First-principles data

[r2SCAN+D3(BJ)] BTe (space group Fmm2): mean atomic volume = 20.9 Å3/atom
[HSE06+D3] CH3F2NOS (space group P-1, no. 2), ε_biax = +2% in the (100) plane, all other strains zero: calculated band gap = 6.94 eV
[v2-sregTM] Ge7Si4C3 (space group R3m, no. 160): density of states N(E) averaged over approximately E_F ± 0.4 eV = 0.096 states/eV per atom
[GGA-PBEsol] Au3AgIn3Sb2 (space group C222, no. 21): density of states N(E) averaged over approximately E_F ± 0.4 eV = 0.346 states/eV per atom, relative energy vs. I-4m2 ordering = 1.297 meV atom⁻¹